## Ce$_{4}$As$_{3}$ [I-43d]
DFT-r2SCAN results
remark: the magnetic order is undecided
net magnetic moment: 0.96 μB per atom